fluorinated wurtzite ZnO(10-10) with 11.9 F/nm², top Zn atom (originally bonded to 4 F and 1 O) carrying 2 PMe3, surface area of 1.34 nm² per cell; r2SCAN+rVV10 (remark: a state may be metastable; the surface is metastable, as it has a lower form); Bader atomic charge of Zn: 1.04 e; overall QTAIM (Bader) charge of the ligands: 0.63 e; distance the Zn atom is displaced outwards: 1.55 Å; bond length from the Zn atom to its nearest bonded surface atom: 1.94 Å; no. of Zn-surface bonds left: 2